Task: estimate the rVV10 result for C4H7BrClNS2 (Cc) (at 1 GPa).
Answer: atomic volume 12.1 Å³/atom

Task: estimate the DFT (PBEsol) result for Pd3AuSn6 (R-3m).
Answer: DOS within ~0.2 eV of EF 0.332 states/eV per atom, VRH shear modulus G 27.95 GPa, Young's modulus (Voigt–Reuss–Hill average) 76.47 GPa, elastic stiffness coefficient c11 127.7 GPa, elastic stiffness coefficient c12 84.51 GPa and elastic stiffness coefficient c13 71.17 GPa

Task: estimate the hybrid DFT (HSE06) result for Ta2NbGa2 (P4/mbm).
Answer: ΔEf -0.40 eV/atom

Q: What does DFT-LDA give for an atomically thin sheet of GeBiSbTe4 (+1.2% biaxial strain in its plane)?
A: The computed minimum direct band gap is 0.419 eV.

Task: estimate the DFT (r2SCAN) result for Ba2BiPO6 (Fm-3m).
Answer: atomic volume 13.6 Å³/atom

Q: What does DFT (r2SCAN) give for Cs3RbOI2 (Immm)?
A: The average electron effective mass is 0.37 mₑ.

Q: What does DFT (r2SCAN) give for La2PdCuO6 (R-3) (+3% biaxial strain in the (0001) plane)?
A: The out-of-plane strain ε⊥ for the (0001) orientation is -2.851 %.

Task: estimate the DFT (r2SCAN) result for Cu2In (C2/m).
Answer: shortest interatomic distance involving Cu 2.506 angstrom

Task: estimate the DFT (PBEsol) result for scheelite-type samarium arsenate (-0.8% biaxial strain in the (001) plane).
Answer: out-of-plane strain ε⊥ for the (001) orientation 0.747 %

Task: estimate the PET-OMAD-S (machine-learned potential) result for ordered Cs1.5K1.5Bi (P3m1).
Answer: lowest zone-center optical phonon frequency (negative if imaginary) 23.28 cm-1

Task: estimate the DFT (PBEsol) result for Zr5CrN6 (C2/m) (remark: not the ground state).
Answer: ΔEf -1.64 eV/atom

Q: What does PET-MAD-S 1.6 (machine-learned potential) give for HfMoSi3C5 (P3m1)?
A: The lowest zone-center optical phonon frequency (negative if imaginary) is 67.94 cm-1.

Q: What does DFT (r2SCAN) give for ScPt2Ga7 (I4/mmm) (+2.4% biaxial strain in the (110) plane, other dimensions held)?
A: The computed bandgap is 0.00 eV.

Q: What does DFT (PBEsol) give for Ir3Ge4 (R-3m)?
A: The atomic volume is 16.5 Å³/atom.

Q: What does DFT (r2SCAN) give for Nb2PtPd3 (Pmm2) (+0.75% biaxial strain in the (100) plane)?
A: The largest Pt–ligand distance in the first coordination shell is 2.854 angstrom and the out-of-plane strain ε⊥ for the (100) orientation is -0.689 %.

Q: What does sX-LDA give for Hf3Ta2TiN6 (P3m1)?
A: The computed bandgap is 0.00 eV.